Simulation summary

compound	functional	remark	result
P63/mmc Ta2GaC(0001) on P-62m SrAs(10-10)	r²SCAN+rVV10	this method failed a lab check: work of separation	separation work 2.44 J/m^2
cubic K2S(111) covered by cubic Al(111)	r²SCAN+rVV10	this method failed a lab check: work of separation	separation work 0.261 J/m^2
cubic TiPtGe(110) covered by cubic InAs(110)	r²SCAN+rVV10	-	separation work 2.34 J/m^2; shortest interatomic distance across the interface 2.55 angstrom; dipole-induced potential shift at the interface -0.127 eV
Pm-3m LaB6(111) on Fd-3m LaNi2(111)	r²SCAN+rVV10	-	separation work 2.11 J/m^2; shortest interatomic distance across the interface 2.02 angstrom; work function difference (LaB6 minus LaNi2) 0.663 eV
trigonal BaMg2P2(10-11) covered by tetragonal YSi2(001)	r²SCAN+rVV10	this method failed a lab check: work of separation	separation work 0.984 J/m^2
W(100) (Im-3m) covered by tetragonal Ta4N5(001)	r²SCAN+rVV10	-	separation work 6.21 J/m^2; shortest interatomic distance across the interface 2.03 angstrom; work function difference (Ta4N5 minus W) -1.46 eV
Fm-3m ScAs(100) on P42/mbc PdSe(001)	r²SCAN+rVV10	this method failed a lab check: work of separation	separation work 1.27 J/m^2
orthorhombic CaTiO3(001) covered by cubic KMgH3(110)	r²SCAN+rVV10	-	separation work 1.97 J/m^2; shortest interatomic distance across the interface 1.98 angstrom; dipole-induced potential shift at the interface -0.0642 eV